{"compound": "atomic O adsorbed on aminated monoclinic HfO2(001), with 3.8 bridging NH2 and 3.8 bridging OH per nm²", "system": "coverage 0.95 per nm²", "method": "HSE06-D3//r2SCAN+rVV10", "remark": "not checked against measurements; the surface is metastable, as it has a lower form; at best metastable, as a reacted form is lower in r2SCAN+rVV10; a bond of the surface opens", "adsorption energy E_ads (negative = exothermic) [eV]": -2.96, "adsorption energy E_ads, with ½ E(O2) as the adsorbate reference [eV]": -0.25}
{"compound": "RuCp2 adsorbed on Si(110), with one H on each top Si atom", "system": "coverage 0.80 per nm², intact", "method": "rev-vdW-DF2//r2SCAN+rVV10", "remark": "not checked against measurements", "adsorption energy E_ads (negative = exothermic) [eV]": -0.38}
{"compound": "PH3 adsorbed on amorphous SiO2 with 4.1 F per nm²", "system": "coverage 0.69 per nm², intact", "method": "r2SCAN+rVV10", "remark": "not checked against measurements; one small patch, and a learned potential made the glass; the surface is metastable, as it has a lower form", "adsorption energy E_ads (negative = exothermic) [eV]": -0.28}
{"compound": "MoCl5 adsorbed on Si-terminated tetragonal MoSi2(112)", "method": "optB88-vdW//rev-vdW-DF2", "remark": "the same calculation in rev-vdW-DF2 missed its lab check; some starts fell apart, so it may be short-lived", "E_ads (negative if bound) [eV]": -3.44, "formation energy referenced to solid Mo and gas-phase HCl and H2 [eV]": -4.47}